Calculated properties

When CHCHC(O)CHC* dissociation to CCHC(O)CHC* + H* at the (0001) surface of ruthenium is calculated with rev-vdW-DF2 (remark: not checked against measurements), the reaction energy relative to isolated adsorbed species, without coadsorbate interactions is -0.28 eV.

When substitutional N neighboring O at an interstitial site (N_Si–Oᵢ) in diamond cubic elemental silicon [Fd3̄m, #227] (charge 0, spin 1/2, about C1 symmetry, nucleus: Si with 4 Si at 2.35 to 2.36 Å, 5.81 Å from the atom with the most spin) is calculated with DD-PBE0 on HSE06 geometries, the atomic spin population (Voronoi partitioning) is 0.018 electrons.

When an adlayer of TaCp on Al-terminated Al3Ta(110) (1.86 nm² cell) is calculated with optB88-vdW//rev-vdW-DF2 (remark: not checked against measurements; the program warned about an electronic state), the E_f per adsorbate at 3.8 nm⁻² (average, referenced to Ta(s), CH₄(g) and H₂(g)) is 4.88 eV.

When an Al dopant on a Ga site neighboring a N dopant on an O site (Al_Ga–N_O) in monoclinic indium gallium zinc oxide [P2/m, #10] (Ga and Zn ordered in rows, charge +2, spin 1/2, on the O site with 2 Ga and 2 Zn at a mean 1.99 Å, about Cs symmetry, nucleus: Al with 4 O at 1.76 to 2.04 Å and 1 N at 1.85 Å, part of the defect, 1.85 Å from the atom with the most spin) is calculated with DD-PBE0 on HSE06 geometries (remark: the isotropic part lacks core polarization), the isotropic hyperfine parameter a for ²⁷Al is -15.0 MHz and the ²⁷Al dipolar hyperfine coupling b (A_∥ = a_iso + 2b) is 0.90 MHz.